Compound	Space group	Case	Method	Remark	Result	lab value
tetragonal LaAuAgGe$_{2}$(100) surface	I$\bar{4}$m2, #119	8.7 Å film	DFT-r2SCAN	-	mean NN distance 2.667 angstrom; z$_{max}$ − z$_{min}$ of the slab's atomic positions 7.056 angstrom; shortest interatomic contact 2.444 angstrom	-
Y7Ga3N2	P2/m	Si substituting for Ga (12-fold site), 1 in 6	DFT-PBEsol	-	D(E) averaged from about 0.4 eV below to about 0.4 eV above E$_{F}$ 0.475 states/eV per atom	-
LaRhSi2	P21/m	(010) surface, 8.2 Å film	optB88-vdW	-	D(E) averaged from about 0.2 eV below to about 0.2 eV above E$_{F}$ 0.611 states/eV per atom	-
orthorhombic Al$_{6}$AsSb$_{5}$	Pmm2, #25	neutral antimony vacancy (V$_{\mathrm{Sb}}$) (site 2 of 3), 48-atom cell, from the pure elements	DFT-HSE06	doubtful: it includes the strain energy of another functional's geometry	formation energy E$_{f}$ 4.2 eV	-
rhombohedral Ta$_{3}$W$_{3}$Mo	R3m, #160	neutral tantalum vacancy (V$_{\mathrm{Ta}}$) (next to 2 Ta and 6 W), 28-atom cell, from the pure elements	optB88-vdW	doubtful: it includes the strain energy of another functional's geometry	formation energy E$_{f}$ 3.7 eV	-
trigonal NbS	P3m1, #156	substitutional fluorine on the sulfur site (F$_{\mathrm{S}}$), 1 in 18	GFN1-xTB (tight binding)	doubtful: it relaxed to a cell whose proportions differ from the given one's by over 8%	D(E) averaged from about 0.4 eV below to about 0.4 eV above E$_{F}$ 1.577 states/eV per atom	-
tetragonal HfRh$_{2}$Al$_{5}$	I4/mmm, #139	neutral interstitial aluminum (Al$_{\mathrm{i}}$), 40-atom cell, from the pure elements	DFT-HSE06	doubtful: it includes the strain energy of another functional's geometry	formation energy E$_{f}$ 1.6 eV	-
rhombohedral MgCd$_{6}$Se$_{3}$Te$_{4}$	R3m, #160	substitutional bismuth on the cadmium site (Bi$_{\mathrm{Cd}}$) (site 5 of 6), 1 in 18	DFT-r2SCAN	-	substitution energy 1.9 eV	-
orthorhombic Cd4SSeTe2	Pmmm, #47	-	DFT-PBEsol	-	D(E) averaged from about 0.4 eV below to about 0.4 eV above E$_{F}$ 0.333 states/eV per atom	-
tetragonal YCu$_{4}$P$_{2}$	P4$_{2}$/mnm, #136	-	DFT-PBEsol	-	bulk modulus B 141 GPa	-
In2Ga3As3Sb2	Cm	neutral As vacancy (next to 3 Ga and 1 In), 30-atom cell	DFT-r2SCAN	-	mean radial shift ⟨Δr⟩ of the defect's first neighbours (negative if inward) -0.548 angstrom; max. displacement of host atoms 2.556 angstrom	-
trigonal NbMoCu$_{2}$Al$_{8}$	P312, #149	-	rVV10	-	D(E) averaged from about 0.4 eV below to about 0.4 eV above E$_{F}$ 0.608 states/eV per atom	-
CoNi4	I4/m	(110) surface, 7.8 Å film	DFT-r2SCAN	-	net magnetization 1.0 μB per atom	-
NdPd3S4	Pm-3n	neutral H interstitial defect, 32-atom cell	DFT-r2SCAN	-	D(E) averaged from about 0.4 eV below to about 0.4 eV above E$_{F}$ 0.361 states/eV per atom; spin polarisation in the vicinity of the Fermi level 23.27 %; total spin magnetic moment of the cell 12.03 Bohr magnetons; maximum site-projected spin moment 2.740 Bohr magnetons	-
HgZnSTe	P3m1	neutral Te vacancy (site 3 of 3), 36-atom cell	B1WC	-	calculated widest band gap in the vicinity of the Fermi level 1.329 eV; calculated energy of the lowest unoccupied state relative to the highest occupied state 1.329 eV	-
monoclinic CuInSTe(010) surface	Cc, #9	12.4 Å film	DFT-r2SCAN	-	electron affinity χ 4.1 eV	-
orthorhombic Se	Cmcm, #63	-	PBEsol+D3(BJ)	-	calculated bandgap energy 0.0 eV	Se (P3121): band gap 1.8 eV (298 K)
half-Heusler TiPtGe	F-43m	Fe substituting for Ti, 1 in 8	DFT-r2SCAN	-	substitution energy 2.8 eV	-
monoclinic ZrWMoS$_{6}$	Cm, #8	-	r²SCAN+D3(BJ)	-	calculated minimum vertical band gap 0.450 eV	-
anticotunnite Li$_{2}$S(010) surface	-	3.8 Å film	DFT-PBEsol	-	E$_{surf}$ 0.5 J m⁻²	-
ThOPo	P4/nmm	sheet, 1 layer	rVV10	-	electron affinity χ 4.5 eV	-
Ti3CuAl2	P2/m	neutral Al vacancy (site 1 of 3), 24-atom cell	DFT (LDA)	-	D(E) averaged from about 0.4 eV below to about 0.4 eV above E$_{F}$ 1.082 states/eV per atom	-
tetragonal BeCdSn$_{2}$As$_{4}$	I$\bar{4}$2m, #121	substitutional magnesium on the beryllium site (Mg$_{\mathrm{Be}}$), 1 in 5	MACE-MPA-0 (machine-learned potential)	-	substitution energy -0.3 eV	-
rhombohedral CuInO$_{3}$	R3m, #160	substitutional fluorine on the oxygen site (F$_{\mathrm{O}}$) (site 3 of 3), 1 in 21	DFT-PBEsol	-	D(E) averaged from about 0.4 eV below to about 0.4 eV above E$_{F}$ 0.458 states/eV per atom	-